Calculated properties

Crystal & Case & Functional & Remark & Result \\
\hline
CCHCHCHCHCH ring adsorbed on Rh(211) & - & r2SCAN+rVV10//rev-vdW-DF2 & the same calculation in rev-vdW-DF2 missed its lab check; the slab's lower magnetic state isn't used & energy of formation from CH$_{4}$(g) and H$_{2}$(g) 5.06 eV \\
O-site F dopant in low-density a-InGaZnO$_{4}$ (5.24 g/cc) & Fermi energy at the conduction band edge, ½F$_{2}$ and ½O$_{2}$ reference states, O site formerly bound to Ga (1.82 Å), Zn (1.90 Å), In (2.11 Å) & r²SCAN & a learned potential made the glass; not checked against measurements; one site in one model; in a larger cell the conduction band may take its electrons & formation energy of the defect in the -1 charge state -0.06 eV \\
O_i defect in amorphous In-Ga-Zn oxide, cation ratio In:Ga:Zn = 3:1:1 & site where it relaxes to a peroxide ion in the 0 charge state, one O coordinated to In at 2.19 and 2.25 Å, the other to Zn at 2.05 Å and In at 2.23 Å, Fermi level at the CBM, relative to ½O$_{2}$ & HISS & a learned potential made the glass; not checked against measurements, and a related check on crystals missed; one site in one model; includes a lasting rearrangement of the glass & formation energy of the defect in the -2 charge state -1.34 eV \\
atomic N adsorbed on Si/Ti-terminated C54-TiSi2(131) (axes a < b < c) & - & rev-vdW-DF2 & this method missed its lab check & energy of formation from NH$_{3}$(g) and H$_{2}$(g) -0.78 eV \\
atomic Si adsorbed on Ru(0001) & - & r2SCAN+rVV10//rev-vdW-DF2 & the same calculation in rev-vdW-DF2 missed its lab check & energy of formation from SiH$_{4}$(g) and H$_{2}$(g) -1.30 eV \\
Cl on O's site in amorphous Ga2O3 & at an O site originally bonded to Ga at 1.86 Å, Ga at 1.86 Å, Ga at 1.91 Å, Fermi level at the conduction band minimum, against ½Cl2 and ½O2 & HSE06 & a learned potential made the glass; not checked against measurements; one site in one model; the ion has left its site, so it's more like an interstitial near a neutral vacancy; includes a lasting rearrangement of the glass & formation energy of the defect in the -1 charge state 3.87 eV \\
Rh(CH3NC(CH2)NCH3)(CO)2 adsorbed on Si-terminated MnP-type RhSi(011) (axes b < a < c) & - & r2SCAN+rVV10//rev-vdW-DF2 & the same calculation in rev-vdW-DF2 missed its lab check & reaction energy of formation from solid rhodium and the gases CH$_{4}$, NH$_{3}$, H$_{2}$O and H$_{2}$ 6.85 eV \\
interstitial H near the interface of HfO2 on In-terminated InP(001) & 1.5 Å into the InP from interface 2, the lower cation-terminated (001) face of InP against HfO2, bonded to 1 P at charge +1, bonded to 1 P at charge -1, Fermi level at the VBM of InP, against H2 molecules & r²SCAN & one site in one model; not checked against measurements & formation energy, charge state +1 -0.77 eV; formation energy, charge state -1 2.10 eV \\
SiI2N(C(CH3)(NCH(CH3)2))(CH(CH3)2) adsorbed on Ni-terminated δ-Ni2Si(100) (axes b < a < c) & - & RPBE//rev-vdW-DF2 & the same calculation in rev-vdW-DF2 missed its lab check & formation energy w.r.t. CH$_{4}$(g), NH$_{3}$(g), SiH$_{4}$(g), HI(g) and H$_{2}$(g) 6.68 eV \\
SiH2I adsorbed on Mo(321) & - & RPBE//rev-vdW-DF2 & the same calculation in rev-vdW-DF2 missed its lab check; some starts fell apart, so it may be short-lived & ΔE$_{form}$ with SiH$_{4}$, HI and H$_{2}$ gases as the energy reference -2.12 eV \\
adsorbed CHCHCHCHCH on Ir(111) & - & rev-vdW-DF2 & this method missed its lab check & energy of formation from CH$_{4}$(g) and H$_{2}$(g) 3.77 eV \\
Al(iPr-amd) adsorbed on Al-terminated θ-CuAl2(001) & iPr-amd: N,N'-diisopropylacetamidinate & optB88-vdW//rev-vdW-DF2 & the same calculation in rev-vdW-DF2 missed its lab check & E$_{form}$ using solid Al and CH$_{4}$, NH$_{3}$ and H$_{2}$ gases as references 4.88 eV \\
an interstitial O2 molecule in amorphous In-Ga-Zn oxide (In:Ga:Zn = 2:1:2) & at a site beside a void where it rests at charge 0 as a triplet O2 molecule, with O bonded to In at 2.57 Å, and O bonded to no metal, Fermi level at the conduction band minimum, against O2 gas & HSE06 & a learned potential made the glass; not checked against measurements, and a related check on crystals missed; without dispersion; one site in one model & formation energy of the defect in the 0 charge state 1.00 eV; formation energy of the defect in the -1 charge state 0.19 eV; formation energy of the defect in the -2 charge state -0.12 eV \\
CCCC adsorbed on Si-terminated t-WSi$_{2}$(112) & - & r2SCAN+rVV10//rev-vdW-DF2 & the same calculation in rev-vdW-DF2 missed its lab check & energy of formation from CH$_{4}$(g) and H$_{2}$(g) 7.91 eV \\
CH$_{3}$NCH on Si-terminated HfSi(210) (b < c < a setting) & - & rev-vdW-DF2 & this method missed its lab check & ΔE$_{form}$ with CH$_{4}$, NH$_{3}$ and H$_{2}$ gases as the energy reference 1.73 eV \\
SiH2CH2CHCH2 adsorbed on Si-terminated IrSi(011) (axes b < a < c) & - & RPBE//rev-vdW-DF2 & the same calculation in rev-vdW-DF2 missed its lab check & ΔE$_{form}$ with CH$_{4}$, SiH$_{4}$ and H$_{2}$ gases as the energy reference 2.23 eV \\